ZrPd14Ag in P4/mmm by DFT-r2SCAN -> N(EF) 1.02 per eV per atom
tetragonal Rh₂SrSi₂ in I4/mmm by DFT-r2SCAN -> N(EF) 0.26 per eV per atom
tetragonal SnTi₄Sb in I4mm by DFT-r2SCAN -> N(EF) 0.53 per eV per atom
LaRhAuGa2 in P4/nmm by DFT-r2SCAN -> N(EF) 0.76 per eV per atom
monoclinic CuGe₂As₃ in Cc by DFT-r2SCAN -> N(EF) 0.028 per eV per atom
tetragonal InPtIrSc in I-4m2 by DFT-r2SCAN -> N(EF) 0.24 per eV per atom
NbWMo2 in P4/mmm by DFT-r2SCAN -> N(EF) 0.42 per eV per atom
orthorhombic Pd₂Ca₃Ge₇ in Cmmm by DFT-r2SCAN -> N(EF) 0.43 per eV per atom
TmPt2Sn in P63/mmc by DFT-r2SCAN -> N(EF) 0.41 per eV per atom
tetragonal SnNi₄Ca₂As₃ in P-4m2 by DFT-r2SCAN -> N(EF) 0.58 per eV per atom
monoclinic Cu₂Y₃Ge₄ in C2/m by DFT-r2SCAN -> N(EF) 0.38 per eV per atom
monoclinic Cr₄In₂Cu₃Se₁₂ in C2/m by DFT-r2SCAN -> N(EF) 0.52 per eV per atom
monoclinic Au₆Ag₂Pt in C2/m by DFT-r2SCAN -> N(EF) 0.28 per eV per atom
tetragonal Bi₂MgLa in P4/mmm by r²SCAN+rVV10 -> N(EF) 0.52 per eV per atom
hexagonal Y₄C₂TeS in P-6m2 by DFT-r2SCAN -> N(EF) 0.13 per eV per atom
rhombohedral In₂Mg₁₅Ba₂ in R-3m by DFT-r2SCAN -> N(EF) 0.30 per eV per atom
orthorhombic Al₉Ag₂Sr₃ in Immm by DFT-r2SCAN -> N(EF) 0.22 per eV per atom
monoclinic Nb₄FeC₂S₄ in P2/m by DFT-r2SCAN -> N(EF) 0.28 per eV per atom
tetragonal Al₂MgSc₆ in P4₂/mnm by DFT-r2SCAN -> N(EF) 0.81 per eV per atom
Zr3Mn2Pt in P4/mmm by DFT-r2SCAN -> N(EF) 1.00 per eV per atom
MoFe4Pt in F-43m by DFT-r2SCAN -> N(EF) 0.58 per eV per atom
orthorhombic La₄CaP₅ in Immm by r²SCAN+rVV10 -> N(EF) 0.67 per eV per atom
cubic AlY in Pm-3m by DFT-r2SCAN -> N(EF) 0.32 per eV per atom
tetragonal Rh₄ScCa₂As₃ in P-4m2 by DFT-r2SCAN -> N(EF) 0.44 per eV per atom
rhombohedral Hg₄MgSc₂Li in R-3m by DFT-r2SCAN -> N(EF) 0.36 per eV per atom
orthorhombic NbHfSi in Pnma by DFT-r2SCAN -> N(EF) 0.51 per eV per atom
tetragonal Al₄AuFe₃ in P4/mmm by DFT-r2SCAN -> N(EF) 0.61 per eV per atom
orthorhombic NbTa₁₄Zr in Cmmm by DFT-r2SCAN -> N(EF) 1.35 per eV per atom
hexagonal Bi₂MnZr₆ in P-62m by DFT-r2SCAN -> N(EF) 0.55 per eV per atom
tetragonal Al₄Ag₈Ba in I4/mmm by DFT-r2SCAN -> N(EF) 0.33 per eV per atom
trigonal Zr₂MgSc₂ in P-3m1 by DFT-r2SCAN -> N(EF) 0.74 per eV per atom
tetragonal In₂MgSr₃ in P4/mmm by DFT-r2SCAN -> N(EF) 0.63 per eV per atom